| formula | space group | system | functional | remark | result |
|---|---|---|---|---|---|
| TiNbAl2 | R-3m, rhombohedral | same cell size and shape as TiCoAl2 | PBE | - | mean nearest-neighbour distance 2.674 Å; mean bond length between the Nb site and its 12 nearest neighbours 2.755 Å |
| W2SSe3 | - | sheet, +3% uniaxial strain in its plane, at right angles to a shortest lattice vector, other dimensions held | r²SCAN | - | mean nearest-neighbour distance 2.481 Å; geometric thickness (center to center of the outermost atoms) 3.345 Å; shortest S nearest-neighbour distance 2.420 Å; distance from S to its farthest first-shell neighbor 2.431 Å |
| HfTi2VO8 | Cmmm, orthorhombic | (010) in-plane biaxial strain of +1.6%, no out-of-plane cell relaxation | LDA | - | mean nearest-neighbour distance 1.944 Å; shortest V nearest-neighbour distance 1.909 Å; distance from V to its farthest first-shell neighbor 1.964 Å |
| GaAlO3 | R-3, rhombohedral | (10-10) in-plane biaxial strain of +2.4%, no out-of-plane cell relaxation | PBE | - | mean nearest-neighbour distance 1.925 Å; shortest Al nearest-neighbour distance 1.907 Å; distance from Al to its farthest first-shell neighbor 2.017 Å |
| SnSe2 | - | isolated sheet, both in-plane lattice constants changed by +6% | PBEsol | - | mean nearest-neighbour distance 2.770 Å; geometric thickness (center to center of the outermost atoms) 3.012 Å; shortest Sn nearest-neighbour distance 2.770 Å; distance from Sn to its farthest first-shell neighbor 2.770 Å |
| Hf2TiCN2 | P-3m1, trigonal | same cell size and shape as Hf2ZrCN2 | r²SCAN | - | mean nearest-neighbour distance 2.280 Å; mean bond length between the Ti site and its 6 nearest neighbours 2.251 Å |
| ZrTi3Si4 | Pm, monoclinic | uniaxially strained by -3.6% along [100], zero transverse strain | PBEsol | - | mean nearest-neighbour distance 2.461 Å; shortest Ti nearest-neighbour distance 2.502 Å; distance from Ti to its farthest first-shell neighbor 2.783 Å |
| YSn3 | Fm-3m, cubic | same cell size and shape as YCd3 | PBEsol | - | mean nearest-neighbour distance 3.052 Å; mean bond length between the Sn site and its 8 nearest neighbours 3.052 Å |
| K2AgCoF6 | Fm-3m | -0.5% biaxial strain in the (001) plane | PBE | doubtful: the cells may differ in a second way, such as a distortion that only some of them made, so their differences needn't come from the stated change | mean nearest-neighbour distance 2.201 Å; shortest Ag nearest-neighbour distance 2.304 Å; distance from Ag to its farthest first-shell neighbor 2.323 Å; lattice strain Δd/d_0 of the (001) planes 0.419 % |
| ZrTe2 | P-3m1 | +2% biaxial strain in the (0001) plane, other dimensions held | PBE+D3(BJ) | - | mean nearest-neighbour distance 2.896 Å; shortest Te nearest-neighbour distance 2.896 Å; distance from Te to its farthest first-shell neighbor 2.896 Å |
| TiVZrS6 | - | sheet | PBEsol | - | mean nearest-neighbour distance 2.389 Å; geometric thickness (center to center of the outermost atoms) 2.978 Å; cell length a 3.376 Å; b-axis length 17.58 Å; mean bond length between the Zr site and its 6 nearest neighbours 2.521 Å |
| Hf3GeO8 | Pmmm | on the lattice of Hf3WO8 | PBEsol | - | mean nearest-neighbour distance 2.133 Å; mean bond length between the Ge site and its 8 nearest neighbours 2.116 Å |